Computed values

When a bilayer of ZrSSe (S-Zr-Se from the bottom) on GaSe in AbbA BaC stacking (sites lettered from the bottom, anions in capitals, strained to a common lattice) is calculated with r2SCAN+rVV10 (remark: not checked against measurements), the energy of the top of the valence band measured from the vacuum level on the upper side, at 0.18 of the distance from Γ to K is -6.100 eV, the contribution of layer 1 from the bottom to the valence band maximum is 89 %, the contribution of layer 2 from the bottom to the valence band maximum is 11 %, the E_CBM at M w.r.t. the vacuum above the top surface is -5.211 eV, the contribution of layer 1 from the bottom to the conduction band minimum is 1 % and the contribution of layer 2 from the bottom to the conduction band minimum is 99 %. We ran DFT-r2SCAN on a single layer of SnS-type SnSiSSe with Si and Se in the upper sublayer and Sn and S in the lower sublayer (energy-minimized from a polar starting model) (remark: not checked against measurements; another form is lower than the polar one) and found that its vacuum-aligned VBM (upper-side vacuum) is -5.533 eV and its CB edge position vs. top vacuum level is -4.280 eV. When an antiparallel bilayer of CdI2 in AbC AcB stacking (sites lettered from the bottom, anions in capitals) is calculated with HSE06 on r2SCAN+rVV10 geometries (remark: not checked against measurements), the E_VBM − E_vac(top) at 0.18 of the way from Γ to M is -6.904 eV, the contribution of layer 1 from the bottom to the valence band maximum is 53 %, the contribution of layer 2 from the bottom to the valence band maximum is 47 %, the E_CBM at M w.r.t. the vacuum above the top surface is -3.610 eV, the contribution of layer 1 from the bottom to the conduction band minimum is 42 % and the contribution of layer 2 from the bottom to the conduction band minimum is 58 %. When a 6-layer stack of BN in Ab Ca Ab Bc Ca Ab stacking (sites lettered from the bottom, anions in capitals) is calculated with rev-vdW-DF2 (remark: not checked against measurements), the vacuum-aligned VBM (upper-side vacuum) is -5.527 eV and the CB edge position vs. top vacuum level is -1.606 eV. When a heterostructure of monolayer GaSe on polar monolayer CuBiP2Se6 (polar layer strained into a √3×√3 on 1×1 coincidence cell at 30° rotation, its side without copper facing GaSe and its dipole pointing the opposite way) is calculated with r2SCAN+rVV10 (remark: not checked against measurements), the valence band maximum relative to the vacuum above (at 0.43 of the way from Γ to M in the supercell's folded zone) is -5.887 eV, the contribution of layer 1 from the bottom to the valence band maximum is 55 %, the contribution of layer 2 from the bottom to the valence band maximum is 45 %, the conduction band edge E_c at the supercell Γ point with respect to the vacuum above the slab is -4.200 eV, the contribution of layer 1 from the bottom to the conduction band minimum is 97 % and the contribution of layer 2 from the bottom to the conduction band minimum is 3 %. When a bilayer of H-MoSeTe (Se-Mo-Te from the bottom) in AbA CbC stacking (site letters run upward through the stack, cations lowercase and anions uppercase) is calculated with rev-vdW-DF2 (remark: not checked against measurements), the vacuum-aligned VBM (upper-side vacuum) is -4.477 eV and the CB edge position vs. top vacuum level is -3.655 eV. When a 6-layer stack of WSe2 in AbA BcB CaC AbA CaC AbA stacking (sites lettered from the bottom, anions in capitals) is calculated with rev-vdW-DF2 (remark: not checked against measurements), the vacuum-aligned VBM (upper-side vacuum) is -5.113 eV and the CB edge position vs. top vacuum level is -4.100 eV. We ran r2SCAN+rVV10 on monolayer H-WTe2 on a polar CuInP2S6 monolayer (√3×√3 on 1×1 cells, rotated by 30°, the polar layer strained to fit, the polar layer's dipole away from H-WTe2, which lies on its side without the Cu) (remark: not checked against measurements) and found that its valence band edge with respect to the vacuum above, at Γ of the supercell's folded zone is -4.888 eV, its contribution of layer 1 from the bottom to the valence band maximum is 1 %, its contribution of layer 2 from the bottom to the valence band maximum is 99 %, its conduction band edge E_c at the supercell Γ point with respect to the vacuum above the slab is -4.452 eV, its contribution of layer 1 from the bottom to the conduction band minimum is 93 % and its contribution of layer 2 from the bottom to the conduction band minimum is 7 %. When a single layer of SnS-type SnSiSeTe with Si and Se in the upper sublayer and Sn and Te in the lower sublayer (energy-minimized from a polar starting model) is calculated with PBEsol with spin-orbit coupling (remark: not checked against measurements; another form is lower than the polar one), the VBM relative to the vacuum level above, at 0.76 of the Γ–X line measured from Γ is -4.609 eV and the E_CBM(0.90 Γ→Y) − E_vac (top side) is -4.159 eV. We ran optB86b-vdW on a bilayer of α-In2Se3-type Al2Se3 (fourfold side up) on α-In2Se3-type Al2Se3 (fourfold side down) in AbBcA BcAaB stacking (site letters run upward through the stack, cations lowercase and anions uppercase) (remark: not checked against measurements) and found that its vacuum-aligned VBM (upper-side vacuum) is -4.812 eV and its CB edge position vs. top vacuum level is -3.227 eV. When a monolayer of Ga2S2Se adopting the α-In2Se3 structure, layer sequence Se–Ga–S–Ga–S from top to bottom (reversed polarity (4-fold metal at top), cell clamped to the polar one (4-fold metal at bottom)) is calculated with DFT (LDA) (remark: not checked against measurements), the vacuum-aligned VBM (upper-side vacuum) is -5.370 eV and the CB edge position vs. top vacuum level is -3.558 eV. We ran r2SCAN+rVV10 on 5L MoSe2 (AbA/BcB/CaC/AbA/CaC) (site letters run upward through the stack, cations lowercase and anions uppercase) (remark: not checked against measurements) and found that its VBM at Γ relative to the vacuum level above is -5.219 eV, its contribution of layer 1 from the bottom to the valence band maximum is 1 %, its contribution of layer 2 from the bottom to the valence band maximum is 10 %, its contribution of layer 3 from the bottom to the valence band maximum is 35 %, its contribution of layer 4 from the bottom to the valence band maximum is 43 % and its contribution of layer 5 from the bottom to the valence band maximum is 10 %.